* amorphous-phase Al2SiO5, reaction Al-O + HF → Al-F + H-O of one molecule with one Al-O bond, at one 1.72 Å bond picked for a low transition state, with the attacked Al bonded to 4 O, and the leaving O to 1 Si and 1 Al at an angle of 156° to the bond, in the product: r2SCAN+rVV10 (remark: a learned potential made the glass; other bonds change too; the molecule splits at another bond first; the attacked bond doesn't fully break) Bader charge on the attacked Al atom 2.53 e, QTAIM charge of the leaving O atom -1.55 e, Bader charge of the molecule-derived F -0.90 e, Bader charge q(H) of the transferred atom 0.68 e